SnCd3SSe3 (space group Cm)
functional: PBEsol
mass density: 6.658 g/cm³
average nearest-neighbour interatomic distance: 2.774 angstrom
unit-cell parameter a: 13.23 angstrom
lattice parameter b: 4.011 angstrom
unit-cell edge length c: 6.921 angstrom
angle between the a and c axes of the conventional cell: 100.2 deg

CuAuK2Te2 (space group C2/m)
functional: HSE06
mass density: 4.433 g/cm³
average nearest-neighbour interatomic distance: 2.870 angstrom
unit-cell parameter a: 16.01 angstrom
lattice parameter b: 5.178 angstrom
unit-cell edge length c: 5.368 angstrom
angle between the a and c axes of the conventional cell: 89.99 deg

InFe5Mn2 (space group I4/mmm)
functional: PBEsol
mass density: 8.868 g/cm³
average nearest-neighbour interatomic distance: 2.441 angstrom
unit-cell parameter a: 3.911 angstrom
unit-cell edge length c: 12.34 angstrom
In-site bond length averaged over the 14 nearest neighbours: 2.715 angstrom

MnGeTe3 (space group R-3), AFM stacking of FM (10-10) layers
functional: rev-vdW-DF2
mass density: 6.233 g/cm³
average nearest-neighbour interatomic distance: 2.632 angstrom

FeTa5 (space group Cmmm)
functional: r²SCAN
mass density: 15.73 g/cm³
average nearest-neighbour interatomic distance: 2.722 angstrom
unit-cell parameter a: 4.647 angstrom
lattice parameter b: 13.43 angstrom
unit-cell edge length c: 3.248 angstrom
Fe-site bond length averaged over the 8 nearest neighbours: 2.751 angstrom

Cu2HgSnSe2Te2 (space group P1), P1 order with 50% unlike pairs
functional: r²SCAN
mass density: 6.472 g/cm³
average nearest-neighbour interatomic distance: 2.502 angstrom
unit-cell parameter a: 7.337 angstrom
lattice parameter b: 7.433 angstrom
unit-cell edge length c: 8.560 angstrom

AlZnRhIr (space group P42/mmc)
functional: r²SCAN
mass density: 12.06 g/cm³
average nearest-neighbour interatomic distance: 2.588 angstrom

Hg2PbTe3 (space group P-3m1)
functional: r²SCAN
mass density: 9.071 g/cm³
average nearest-neighbour interatomic distance: 3.093 angstrom
unit-cell parameter a: 4.414 angstrom
unit-cell edge length c: 10.75 angstrom
Pb-site bond length averaged over the 6 nearest neighbours: 3.200 angstrom

CdPt2W (space group P4/mmm)
functional: r²SCAN
mass density: 17.62 g/cm³
average nearest-neighbour interatomic distance: 2.759 angstrom
unit-cell parameter a: 2.819 angstrom
unit-cell edge length c: 8.138 angstrom
W-site bond length averaged over the 12 nearest neighbours: 2.766 angstrom

IrRhGa4 (space group P4/mmm)
functional: r²SCAN
mass density: 9.453 g/cm³
average nearest-neighbour interatomic distance: 2.536 angstrom
unit-cell parameter a: 4.162 angstrom
unit-cell edge length c: 5.820 angstrom
Ga-site bond length averaged over the 4 nearest neighbours: 2.539 angstrom

Be3PbS3Se (space group Pmm2)
functional: r²SCAN
mass density: 4.467 g/cm³
average nearest-neighbour interatomic distance: 2.241 angstrom
unit-cell parameter a: 3.641 angstrom
lattice parameter b: 3.643 angstrom
unit-cell edge length c: 11.47 angstrom
Pb-site bond length averaged over the 4 nearest neighbours: 2.817 angstrom

BiMnKCl6 (space group P312), AFM stacking of FM (0001) layers
functional: r²SCAN
mass density: 3.137 g/cm³
average nearest-neighbour interatomic distance: 2.631 angstrom

Ga2Li2Se3S (space group Fmm2)
functional: r²SCAN
mass density: 4.228 g/cm³
average nearest-neighbour interatomic distance: 2.535 angstrom
unit-cell parameter a: 6.235 angstrom
lattice parameter b: 10.44 angstrom
unit-cell edge length c: 10.19 angstrom
Li-site bond length averaged over the 10 nearest neighbours: 3.111 angstrom

Ga4Co6OsMn (space group I4/mmm)
functional: PBEsol
mass density: 10.65 g/cm³
average nearest-neighbour interatomic distance: 2.474 angstrom
unit-cell parameter a: 3.719 angstrom
unit-cell edge length c: 19.79 angstrom
Os-site bond length averaged over the 8 nearest neighbours: 2.489 angstrom

Al8Cu3Ag (space group C222)
functional: r²SCAN
mass density: 4.704 g/cm³
average nearest-neighbour interatomic distance: 2.531 angstrom
unit-cell parameter a: 4.923 angstrom
lattice parameter b: 8.533 angstrom
unit-cell edge length c: 8.646 angstrom
Ag-site bond length averaged over the 10 nearest neighbours: 2.614 angstrom

SrAuSeF (space group P4/nmm)
functional: PBEsol
mass density: 8.241 g/cm³
average nearest-neighbour interatomic distance: 2.624 angstrom
unit-cell parameter a: 4.133 angstrom
unit-cell edge length c: 9.023 angstrom
Au-site bond length averaged over the 4 nearest neighbours: 2.757 angstrom

Ga2Al5As4Bi3 (space group R3m)
functional: r²SCAN
mass density: 5.356 g/cm³
average nearest-neighbour interatomic distance: 2.530 angstrom
unit-cell parameter a: 4.214 angstrom
unit-cell edge length c: 72.63 angstrom
As-site bond length averaged over the 4 nearest neighbours: 2.522 angstrom

Ni4FeCu (space group Pmmm)
functional: PBEsol
mass density: 9.197 g/cm³
average nearest-neighbour interatomic distance: 2.458 angstrom
unit-cell parameter a: 2.463 angstrom
lattice parameter b: 3.502 angstrom
unit-cell edge length c: 7.414 angstrom
Cu-site bond length averaged over the 12 nearest neighbours: 2.477 angstrom

CdIn8 (space group I4/mmm)
functional: PBEsol
mass density: 7.686 g/cm³
average nearest-neighbour interatomic distance: 3.229 angstrom
unit-cell parameter a: 9.926 angstrom
unit-cell edge length c: 4.521 angstrom
Cd-site bond length averaged over the 12 nearest neighbours: 3.240 angstrom

Ti2SnSrO6 (space group R3)
functional: r²SCAN
mass density: 4.612 g/cm³
average nearest-neighbour interatomic distance: 2.009 angstrom
unit-cell parameter a: 5.212 angstrom
unit-cell edge length c: 18.28 angstrom
Ti-site bond length averaged over the 6 nearest neighbours: 1.975 angstrom

MoNiO3 (space group R-3)
functional: r²SCAN
mass density: 6.619 g/cm³
average nearest-neighbour interatomic distance: 1.962 angstrom
unit-cell parameter a: 4.865 angstrom
unit-cell edge length c: 14.88 angstrom
Mo-site bond length averaged over the 6 nearest neighbours: 2.036 angstrom

CdAu4Ca5 (space group P4/mmm)
functional: r²SCAN
mass density: 7.511 g/cm³
average nearest-neighbour interatomic distance: 3.136 angstrom
unit-cell parameter a: 3.654 angstrom
unit-cell edge length c: 18.23 angstrom
Cd-site bond length averaged over the 14 nearest neighbours: 3.462 angstrom

CaUSi4 (space group Cm)
functional: PBEsol
remark: not the ground state
mass density: 5.886 g/cm³
average nearest-neighbour interatomic distance: 2.537 angstrom
unit-cell parameter a: 7.925 angstrom
lattice parameter b: 7.905 angstrom
unit-cell edge length c: 14.59 angstrom
angle between the a and c axes of the conventional cell: 105.5 deg

Ca4SbAsBr2 (space group I-4m2)
functional: r²SCAN
mass density: 3.573 g/cm³
average nearest-neighbour interatomic distance: 2.983 angstrom
unit-cell parameter a: 6.078 angstrom
unit-cell edge length c: 13.00 angstrom
Ca-site bond length averaged over the 6 nearest neighbours: 3.119 angstrom